Cs2Pt3In5 (R-3m) / r2SCAN+rVV10 / shear modulus μ: 25 GPa / Young's modulus E: 61 GPa
Ni4Cu7Ga (P63) / DFT (r2SCAN) / shear modulus μ: 68 GPa / Young's modulus E: 181 GPa
Y5Si4 (Pnma) / DFT (r2SCAN) / shear modulus μ: 45 GPa / Young's modulus E: 114 GPa
Mn8Ir9Au5Al4 (P4/mmm) / DFT (r2SCAN) / shear modulus μ: 79 GPa / Young's modulus E: 206 GPa
La17GdCu6O36 (Cm) / r2SCAN+U / shear modulus μ: 52 GPa / Young's modulus E: 137 GPa
Ba3ZnO (Cmcm) / DFT (r2SCAN) / shear modulus μ: 8 GPa / Young's modulus E: 21 GPa
TlSe-type thallium indium disulfide / DFT (r2SCAN) / shear modulus μ: 13 GPa / Young's modulus E: 34 GPa
W3Re2O16 (C2) / r2SCAN+U+rVV10 / shear modulus μ: 23 GPa / Young's modulus E: 56 GPa